DFT results

| Crystal | Space group | Theory | ΔEf [eV per atom] |
|---|---|---|---|
| Hf6Tl4B3 | P-3m1 | r2SCAN | -0.40 |
| Ca3Y2Si3O12 | I41/acd | r2SCAN | -3.40 |
| GaAl3P4 | P3m1 | r2SCAN | -0.68 |
| Y2MoO5 | C2/m | r2SCAN | -3.25 |
| In8Ga3AlAs12 | I-4 | HSE06 | -0.39 |
| Rb4Bi2Si2O7(CO3)2 | C2 | r2SCAN+rVV10 | -2.11 |
| TlAlO3 | Pnma | r2SCAN+rVV10 | -2.08 |
| SrBe2WN4 | P31c | r2SCAN | -1.05 |
| Mg2SnO4 | P4122 | r2SCAN | -2.51 |
| AlSi3C3N | P3m1 | r2SCAN | -0.60 |
| ZnInAlO4 | Cmcm | HSE06 | -2.09 |
| Ni2SiP | Pnma | r2SCAN | -0.41 |
| Ta2PtS6 | Cc | r2SCAN+rVV10 | -0.97 |
| CaHg5Zn2S8 | P-42m | r2SCAN | -0.63 |
| Cd16PdTe16 | R3m | r2SCAN | -0.53 |
| Nb5Ge3 | P4mm | r2SCAN | -0.28 |